Calculated properties

| compound | case | theory | remark | ΔG of the product complex vs. separated reactants (25 °C) [kJ mol⁻¹] |
|---|---|---|---|---|
| Si–Si bond cleavage in the SiGe cluster model Si(OH)3-Si(SiH3)2GeH3 by HF2⁻ in aqueous solution | extra explicit waters: 3, etchant: 1 M, mechanism: associative | LC-ωPBE-D3(BJ)/SMD//B3LYP-D4 | this method missed its lab check | -80.4 |
| aqueous reaction Si(OH)3-NHSiH3 + HF2⁻ (Si–N scission, SiN_x cluster model) | associative path, 1 extra explicit water, 1 M etchant | PBE0-D3(BJ)/SMD//B3LYP-D4 | this method missed its lab check; with so few waters the separated reactants lie too high, so the etchant seems too reactive | -26.1 |
| hydrolytic cleavage of the silicon–oxygen bond of the SiO2 model compound Si(OH)2F-OSi(OH)3 by H2O in an aqueous medium | extra explicit H2O: 2, medium: pure water, mechanism: associative | ωB97M-V/SMD//B3LYP-D4 | this method missed its lab check | 19.9 |
| Ta–O bond cleavage in TaO(OH)2-OTaO(OH)2 (a cluster model of Ta2O5) by F⁻ in aqueous solution | 1 M etchant, 4 more waters treated explicitly, bond from the metal to the incoming group forms first | LC-ωPBE-D3(BJ)/SMD//B3LYP-D4 | this method missed its lab check; includes the metal's uptake of water; the metal may hold too few waters; forms with a further bridge, which can be much lower, were left out | -102.0 |
| aqueous-phase reaction of OH⁻ with SiH(SiH3)2-SiH3 (Si cluster model) that breaks the Si-Si bond | extra explicit waters: 6, etchant: 1 M, mechanism: associative | PBE0-D3(BJ)/SMD//B3LYP-D4 | this method missed its lab check | -40.0 |
| Si–Ge bond cleavage in Si(OH)3-Ge(SiH3)3 (a cluster model of SiGe) by F⁻ in aqueous solution | extra explicit waters: 3, etchant: 1 M, mechanism: associative | ωB97M-V/SMD//B3LYP-D4 | this method missed its lab check | -54.3 |
| aqueous cleavage of the Si-C bond of SiF3-CH=CH2 (a cluster model of a low-k film, as made or after a plasma) by water | extra explicit H2O: 3, medium: pure water, mechanism: associative | DLPNO-CCSD(T)/CBS//B3LYP-D4 plus ωB97M-V/SMD solvation | this method missed its lab check | -67.2 |
| aqueous cleavage of the Sn-O bond of Sn(OH)3-OZn(OH)(H2O)2 (a cluster model of an oxide of In, Ga, Zn or Sn, such as IGZO or ITO) by oxalic acid | 1 M etchant, 3 more waters treated explicitly, bond from the metal to the incoming group forms first | ωB97M-V/C-PCM//B3LYP-D4 | this method missed its lab check; includes the metal's uptake of water; the metal may hold too few waters; forms with a further bridge, which can be much lower, were left out | -178.9 |
| H3PO4-aided Si-O hydrolysis step in aqueous etching of Zr silicate (cluster model SiF3-OZr(OH)3) | extra explicit waters: 3, etchant: 1 M, mechanism: associative | ωB97M-V/C-PCM//B3LYP-D4 | this method missed its lab check; includes the metal's uptake of water; the metal may hold too few waters; forms with a further bridge, which can be much lower, were left out | -41.6 |
| aqueous Ge-O scission with H3PO4 as the etching species (Ge(OH)3-OSiH3 cluster for SiGe oxide) | extra explicit waters: 6, etchant: 1 M, mechanism: associative | ωB97M-V/SMD//B3LYP-D4 | this method missed its lab check | 32.5 |
| reaction of the HF2⁻ anion with GaF2(H2O)–OGa(OH)2(H2O) (model compound for Ga2O3) that cleaves the Ga–O linkage in water | 1 M etchant, 3 more waters treated explicitly, bond from the metal to the incoming group forms first | ωB97M-V/C-PCM//B3LYP-D4 | this method missed its lab check; includes the metal's uptake of water; the metal may hold too few waters; forms with a further bridge, which can be much lower, were left out | -53.1 |
| H3O⁺-mediated Si–O bond hydrolysis in Si(OH)F2–OSiH3 (SiO2 cluster model) in aqueous solution | associative path, 1 extra explicit water, 1 M etchant | r2SCAN-D4/SMD//B3LYP-D4 | this method missed its lab check; with so few waters the separated reactants lie too high, so the etchant seems too reactive | 50.8 |